DFT results

crystal; symmetry; method; ΔHf [eV atom⁻¹]; experiment
ScOs4Si2; P4_2/mnm, #136; r2SCAN; -0.46; -
layered LiTiO2; R-3m; r2SCAN; -2.84; -
CuF; P3_121, #152; r2SCAN; -1.14; -
Hf5MnGa3; P6_3/mcm, #193; r2SCAN; -0.34; -
MgNi18In4SnN6; C2/m; r2SCAN; -0.14; -
Al2Ti3N4; P-3m1, #164; r2SCAN; -1.52; -
langbeinite (K2Mg2(SO4)3); -; r2SCAN; -2.12; -
Ge5TeSe4; C2/m, #12; r2SCAN; -0.10; -
Cd3MoN4; I-42m, #121; r2SCAN; -0.04; -
AlP; R-3; r2SCAN; -0.56; AlP (F-43m): formation enthalpy = -166.5 kJ/mol (single crystal, 298 K)
SrCuAu; P6_3/mmc, #194; r2SCAN; -0.49; -
La3BiMgO4; I4mm, #107; r2SCAN; -2.95; -
Sr2MgHfO5; Ima2; HSEsol; -3.19; -
MoGeSi; Cmcm, #63; r2SCAN; -0.26; -
Mg12Zn3GaSe16; R3m; HSEsol; -1.22; -
Y2O2(CO3); C2/c; r²SCAN+D4; -3.13; -